First-principles data

- Y₂Ir₆B [Fm3̄m, No. 225], under biaxial strain of +2% in the (001) plane: DFT (r2SCAN) crystal density 15.79 g cm⁻³, avg. NN distance rNN 2.304 Å, shortest B–neighbor distance in the first coordination shell 2.102 Å, maximum first-shell bond length around boron 2.154 Å, lattice strain Δd/d0 of the (001) planes -1.727 %
- V₂CTe [P6₃/mmc, No. 194]: DFT (r2SCAN) crystal density 7.241 g cm⁻³, avg. NN distance rNN 2.273 Å, lattice parameter a 3.267 Å, lattice parameter c 11.99 Å, mean distance d_avg of the 6 nearest atoms from the Te site 2.818 Å
- Ag2Al2SeS3 [C2/m]: DFT (PBEsol) crystal density 3.218 g cm⁻³, avg. NN distance rNN 2.302 Å, lattice parameter a 12.03 Å, cell length b 5.971 Å, lattice parameter c 13.98 Å, angle between the a and c axes of the conventional cell 113.9 deg
- Zr₃Co₃Zn₂Hg [Amm2, No. 38], Amm2 atomic arrangement with 50% mixed pairs: DFT (r2SCAN) crystal density 8.929 g cm⁻³, avg. NN distance rNN 2.592 Å, lattice parameter a 6.595 Å, cell length b 12.33 Å, lattice parameter c 7.151 Å
- ReNb₂WSe₈ [P6̄m2, No. 187]: r2SCAN+rVV10 crystal density 7.690 g cm⁻³, avg. NN distance rNN 2.560 Å, lattice parameter a 3.403 Å, lattice parameter c 25.57 Å, mean distance d_avg of the 6 nearest atoms from the Re site 2.515 Å
- ZrVMo₂N₄ [P1̄, No. 2]: DFT (r2SCAN) crystal density 7.912 g cm⁻³, avg. NN distance rNN 2.124 Å, lattice parameter a 5.764 Å, cell length b 5.776 Å, lattice parameter c 6.306 Å
- Li2SiWO6 [R3]: hybrid DFT (HSE06) crystal density 5.503 g cm⁻³, avg. NN distance rNN 1.845 Å, lattice parameter a 4.887 Å, lattice parameter c 14.09 Å, mean distance d_avg of the 6 nearest atoms from the W site 1.912 Å
- MgCoIrSn [F4̄3m, No. 216]: DFT (r2SCAN) crystal density 10.69 g cm⁻³, avg. NN distance rNN 2.710 Å, lattice parameter a 6.258 Å, mean distance d_avg of the 8 nearest atoms from the Co site 2.710 Å
- TiW [P4₂/mmc, No. 131]: DFT (r2SCAN) crystal density 11.96 g cm⁻³, avg. NN distance rNN 2.754 Å, lattice parameter a 4.500 Å, lattice parameter c 6.355 Å
- Ti₂CoNiGe₂ [Pmc2₁, No. 26]: DFT (r2SCAN) crystal density 7.280 g cm⁻³, avg. NN distance rNN 2.433 Å, lattice parameter a 3.731 Å, cell length b 7.037 Å, lattice parameter c 6.231 Å, mean distance d_avg of the 12 nearest atoms from the Ni site 2.658 Å
- CsRbPdSe₂ [C2/m, No. 12], C2/m atomic arrangement with 36% mixed pairs: hybrid DFT (HSE06) crystal density 5.120 g cm⁻³, avg. NN distance rNN 2.923 Å, lattice parameter a 15.53 Å, cell length b 7.797 Å, lattice parameter c 11.18 Å, angle between the a and c axes of the conventional cell 112.2 deg
- MnPt5Ga4 [P4/mmm]: DFT (PBEsol) crystal density 14.85 g cm⁻³, avg. NN distance rNN 2.665 Å, lattice parameter a 3.235 Å, lattice parameter c 13.99 Å, average distance from the Pt site to the atoms in its nearest-neighbour shell 2.776 Å
- Hg₂SeTe [I2₁2₁2₁, No. 24]: DFT (r2SCAN) crystal density 7.769 g cm⁻³, avg. NN distance rNN 2.715 Å, lattice parameter a 6.379 Å, cell length b 6.400 Å, lattice parameter c 25.45 Å
- Li₂TlGaSe₄ [Ama2, No. 40]: DFT (PBEsol) crystal density 5.054 g cm⁻³, avg. NN distance rNN 2.442 Å, lattice parameter a 8.417 Å, cell length b 8.319 Å, lattice parameter c 11.34 Å
- AgCuGa₂Te₃Se [Cm, No. 8]: DFT (r2SCAN) crystal density 5.837 g cm⁻³, avg. NN distance rNN 2.513 Å
- Pt₂NiAgAl₈ [P2/m, No. 10]: DFT (PBEsol) crystal density 7.345 g cm⁻³, avg. NN distance rNN 2.650 Å, lattice parameter a 5.490 Å, cell length b 3.870 Å, lattice parameter c 8.594 Å, angle between the a and c axes of the conventional cell 106.9 deg
- ZrCo₂NiSi₅ [P3m1, No. 156]: DFT (r2SCAN) crystal density 5.401 g cm⁻³, avg. NN distance rNN 2.310 Å, lattice parameter a 3.840 Å, lattice parameter c 9.828 Å, mean distance d_avg of the 10 nearest atoms from the Zr site 2.736 Å
- SrSe₂ [C2/c, No. 15]: DFT (PBEsol) crystal density 4.844 g cm⁻³, avg. NN distance rNN 2.692 Å, lattice parameter a 9.353 Å, cell length b 4.686 Å, lattice parameter c 8.755 Å, angle between the a and c axes of the conventional cell 118.6 deg
- W₃MnSe₈ [R3̄m, No. 166]: r2SCAN+rVV10 crystal density 8.030 g cm⁻³, avg. NN distance rNN 2.529 Å, lattice parameter a 6.823 Å, lattice parameter c 19.05 Å, mean distance d_avg of the 6 nearest atoms from the W site 2.543 Å
- Hf5Au3 [P4/mmm]: DFT (r2SCAN) crystal density 15.47 g cm⁻³, avg. NN distance rNN 2.935 Å, lattice parameter a 3.232 Å, lattice parameter c 15.25 Å, mean distance d_avg of the 8 nearest atoms from the Au site 2.948 Å
- Tl₂PbGe₂Te₄ [C2/m, No. 12]: DFT (r2SCAN) crystal density 7.224 g cm⁻³, avg. NN distance rNN 2.953 Å, lattice parameter a 17.68 Å, cell length b 4.223 Å, lattice parameter c 8.953 Å, angle between the a and c axes of the conventional cell 119.0 deg
- Tl2PbZn2S4 [C2/m]: hybrid DFT (HSE06) crystal density 6.297 g cm⁻³, avg. NN distance rNN 2.587 Å, lattice parameter a 15.76 Å, cell length b 3.973 Å, lattice parameter c 7.793 Å, angle between the a and c axes of the conventional cell 109.0 deg
- Ir₃AgCu₄ [Cm, No. 8]: DFT (r2SCAN) crystal density 14.48 g cm⁻³, avg. NN distance rNN 2.601 Å, lattice parameter a 18.25 Å, cell length b 2.687 Å, lattice parameter c 4.525 Å, angle between the a and c axes of the conventional cell 104.1 deg
- SnNbPt₂Se₈ [P2/m, No. 10]: r2SCAN+rVV10 crystal density 7.266 g cm⁻³, avg. NN distance rNN 2.551 Å, lattice parameter a 6.425 Å, cell length b 3.702 Å, lattice parameter c 11.85 Å, angle between the a and c axes of the conventional cell 90.33 deg